the reaction MoO2Cl2* → MoOCl2* + O* on Si-terminated tetragonal MoSi2(112) precovered with 7.3 H per nm², 1.24 nm² cell
functional: rev-vdW-DF2
remark: the surface itself rearranges; the layer rearranges into a higher form than its reference, and a lower one may exist
stretched Mo-O bond length in the TS geometry (bond breaking): 2.65 Å
TS imaginary mode frequency with a frozen slab (absolute value): 243 1/cm
net Bader charge of the adsorbate at the transition state: -3.11 e

reaction MoO(acac)2(OH)* → MoO(acac)2* + OH* on Mo(110), acac: acetylacetonate
functional: rev-vdW-DF2
stretched Mo-O bond length in the TS geometry (bond breaking): 2.97 Å
TS imaginary mode frequency with a frozen slab (absolute value): 174 1/cm
net Bader charge of the adsorbate at the transition state: -3.12 e
ZPE correction to E_a,fwd: 0.01 eV